We ran r2SCAN on tetragonal Y3Cu2In (P4/mmm) and found that its field gradient Vzz (Cu) is 0.91 ×10²¹ V/m², its field gradient's asymmetry (Cu) is 0.00, its quadrupole coupling size (Cu) is 4.82 MHz, its highest NQR line (Cu) is 2.41 MHz, its field gradient Vzz (In) is -8.07 ×10²¹ V/m² and its field gradient's asymmetry (In) is 0.00.

When Sr2Au5Ge (I4mm) is calculated with r2SCAN, the field gradient Vzz (Sr) is 6.45 ×10²¹ V/m², the field gradient's asymmetry (Sr) is 0.36, the quadrupole coupling size (Sr) is 47.6 MHz, the highest NQR line (Sr) is 7.85 MHz, the field gradient Vzz (Ge) is 1.53 ×10²¹ V/m² and the field gradient's asymmetry (Ge) is 0.00.